Simulation summary

Task: estimate the HSE result for an O atom (bonded to 2 Ga at 1.82 to 1.88 Å and 1 Zn at 1.94 Å; 2.8 Å from the defect's centre; 5.6 Å into the amorphous InGaZnO4 from the interface) at an O vacancy with added F (charge +1; 6.4 Å into the amorphous InGaZnO4 from the interface) in a stack of a-SiO<sub>2</sub> on a-InGaZnO<sub>4</sub> (remark: one small model of the interface).
Answer: IAO partial charge on O in the ground state -0.90 e

Task: estimate the HSE result for an O atom (bonded to 2 Zr at 1.92 to 1.93 Å with an angle of 151°; 2.9 Å from the defect's centre; 2.9 Å into the amorphous ZrO2 from the interface) at an O vacancy (charge 0; 5.7 Å into the amorphous ZrO2 from the interface) in a stack of a-ZrO<sub>2</sub> on a-Al<sub>2</sub>O<sub>3</sub> (remark: one small model of the interface; includes a wider rearrangement of the stack).
Answer: IAO partial charge on O in the ground state -0.71 e

Task: estimate the HSE result for an O atom (bonded to 2 Si at 1.63 to 1.65 Å with an angle of 137°; 2.5 Å from the defect's centre; at the Si0.75Ge0.25/SiO2 interface at the channel's lower face) at interstitial H (charge -1; 1.3 Å into the amorphous SiO2 from the Si0.75Ge0.25/SiO2 interface at the channel's lower face) in a stack of HfO<sub>2</sub>/SiO<sub>2</sub>/Si<sub>0.75</sub>Ge<sub>0.25</sub>(001) (channel strained to Si) (remark: one small model of the interface; the alloy is an ordered stand-in).
Answer: IAO partial charge on O in the ground state -0.90 e

Task: estimate the HSE result for an O atom (bonded to 4 Hf at 2.11 to 2.66 Å; 2.2 Å from the defect's centre; 1.7 Å into the amorphous HfO2 from the SiO2/HfO2 interface nearest the channel's upper face) at an O vacancy (charge +2; 3.5 Å into the amorphous HfO2 from the SiO2/HfO2 interface nearest the channel's upper face) in a stack of HfO<sub>2</sub>/SiO<sub>2</sub> (IL)/Si(110) (remark: one small model of the interface; includes a wider rearrangement of the stack; atoms move off their sites; the defect has rebonded away from its first site).
Answer: IAO partial charge on O in the ground state -0.83 e

Task: estimate the HSE result for an added O atom (bonded to 4 Hf at 2.13 to 2.39 Å; 1.7 Å into the amorphous HfO2 from the interface) at interstitial O (charge +2; 1.8 Å into the amorphous HfO2 from the interface) in a stack of a-HfO<sub>2</sub> on a-SiO<sub>2</sub> (remark: one small model of the interface; includes a wider rearrangement of the stack; atoms move off their sites).
Answer: IAO partial charge on O in the ground state -0.85 e

Task: estimate the HSE result for an O atom (bonded to 3 Al at 1.72 to 1.88 Å; 3.5 Å from the defect's centre; 2.8 Å into the amorphous Al2O3 from the interface) at a Ga dangling bond (backed by two As and one O) with added F (charge 0; at the interface) in a stack of Al<sub>2</sub>O<sub>3</sub> on In<sub>0.5</sub>Ga<sub>0.5</sub>As(001) with cation termination (remark: one small model of the interface; the alloy is an ordered stand-in).
Answer: IAO partial charge on O in the ground state -0.93 e

Task: estimate the HSE result for an O atom (bonded to 1 Zn at 1.95 Å and 2 In at 2.07 Å; 5.7 Å from the defect's centre; 6.8 Å into the amorphous In3GaZn2O8 from the interface) at an O vacancy (charge 0; 6.8 Å into the amorphous In3GaZn2O8 from the interface) in a stack of amorphous Al2O3 on amorphous In3GaZn2O8 (remark: one small model of the interface; includes a wider rearrangement of the stack; atoms move off their sites).
Answer: IAO partial charge on O in the ground state -0.99 e

Task: estimate the HSE result for an O atom (bonded to 2 Si at 1.60 Å with an angle of 122°; 4.0 Å from the defect's centre; 2.6 Å into the amorphous SiO2 from the interface) at a Si dangling bond (backed by three Si, a centre of the Pb family) with N in place of the Si (charge 0; 1.2 Å into the Si0.75Ge0.25 from the interface) in a stack of SiO<sub>2</sub>/Si<sub>0.75</sub>Ge<sub>0.25</sub>(110) stack with the Si<sub>0.75</sub>Ge<sub>0.25</sub> coherently strained to silicon (remark: one small model of the interface).
Answer: IAO partial charge on O in the ground state -0.92 e

Task: estimate the HSE result for an O atom (bonded to 2 Si at 1.60 Å with an angle of 156°; 3.2 Å from the defect's centre; 4.6 Å into the amorphous SiO2 from the other interface) at an O dangling bond (backed by one Si) with Cl in place of the O (charge 0; 5.5 Å into the amorphous SiO2 from the interface) in a stack of SiO2 on Si(001) (model 3) (remark: one small model of the interface).
Answer: IAO partial charge on O in the ground state -0.92 e

Task: estimate the HSE result for an O atom (bonded to 3 Ga at 1.89 to 2.09 Å and 1 In at 2.41 Å; 2.3 Å from the defect's centre; 6.5 Å into the amorphous InGa3Zn2O8 from the interface) at an O vacancy (charge 0; 6.5 Å into the amorphous InGa3Zn2O8 from the interface) in a stack of amorphous Al2O3 on amorphous InGa3Zn2O8 (remark: one small model of the interface).
Answer: IAO partial charge on O in the ground state -0.77 e

Q: What does HSE06 on HSE06+D3(BJ) geometries give for an O atom (bonded to 2 Al at 1.74 to 1.84 Å with an angle of 106°; 0.0 Å from the defect's centre; 1.4 Å into the amorphous Al2O3 from the interface) at an O dangling bond (backed by one Al) (charge -1; 1.4 Å into the amorphous Al2O3 from the interface) in a stack of amorphous Al<sub>2</sub>O<sub>3</sub> film on a monolayer of WSe<sub>2</sub> (remark: one small model of the interface; includes a wider rearrangement of the stack; a bond of the stack has broken)?
A: The IAO partial charge on O in the ground state is -0.99 e.

Q: What does HSE give for an O atom (bonded to 3 Al at 1.74 to 1.99 Å; 2.0 Å from the defect's centre; 4.1 Å into the amorphous Al2O3 from the interface) at an O vacancy (charge +2; 2.6 Å into the amorphous Al2O3 from the interface) in a stack of amorphous Al2O3 on β-Ga2O3(-201) (remark: one small model of the interface; the glass has partly ordered; includes a wider rearrangement of the stack)?
A: The IAO partial charge on O in the ground state is -0.90 e.

Q: What does HSE give for an O atom (bonded to 1 Si at 1.67 Å and 1 Al at 1.85 Å with an angle of 134°; 3.7 Å from the defect's centre; 0.2 Å into the amorphous Al2O3 from the interface) at interstitial H (charge -1; 0.9 Å into the Si from the interface) in a stack of Al<sub>2</sub>O<sub>3</sub> on (001)-oriented Si (remark: one small model of the interface)?
A: The IAO partial charge on O in the ground state is -0.89 e.

Q: What does HSE give for an O atom (bonded to 2 Si at 1.65 to 1.66 Å with an angle of 142°; 3.0 Å from the defect's centre; 0.1 Å into the Si from the Si/SiO2 interface at the channel's upper face) at interstitial H (charge 0; spin moment 1 μB; 1.3 Å into the amorphous SiO2 from the Si/SiO2 interface at the channel's upper face) in a stack of ZrO<sub>2</sub>/SiO<sub>2</sub> (IL)/Si(001) (remark: one small model of the interface)?
A: The IAO partial charge on O in the ground state is -0.89 e.

Task: estimate the HSE result for an O atom (bonded to 1 H at 0.99 Å, 1 Zn at 2.05 Å and 1 In at 2.15 Å; bonded to the added H; 3.4 Å into the amorphous InGaZn4O7 from the interface) at an O vacancy with added NH (charge +6; 1.6 Å into the amorphous InGaZn4O7 from the interface) in a stack of amorphous HfO2 on amorphous InGaZn4O7 (remark: one small model of the interface; includes a wider rearrangement of the stack; an unsure alignment; atoms move off their sites; the passivant doesn't stay bonded at the defect).
Answer: IAO partial charge on O in the ground state -0.91 e

Task: estimate the HSE result for an O atom (bonded to 4 Hf at 2.09 to 2.26 Å; 2.5 Å from the defect's centre; 3.9 Å into the amorphous HfO2 from the interface) at an O vacancy (charge 0; 5.3 Å into the amorphous HfO2 from the interface) in a stack of HfO<sub>2</sub> on (001)-oriented Si (remark: one small model of the interface).
Answer: IAO partial charge on O in the ground state -0.75 e